Calculated properties

At the HSE level, SnFeRuZr (space group P4_2/mmc, no. 131) shows a calculated band gap of 1.1 eV.

At the vdW-DF2 level, Co3N (space group P6322) (-1.5% biaxial strain in the (11-20) plane, other dimensions held) shows a calculated band gap of 0.0 eV.

According to HSE06+D3(BJ), CuSbSeTe (space group R-3m, no. 166) has a calculated band gap of 0.9 eV.

According to DD-r2SCANH, C14H16Cl2N2O6 (space group P-1, no. 2) (+2.4% (100) biaxial strain) has a calculated band gap of 4.2 eV.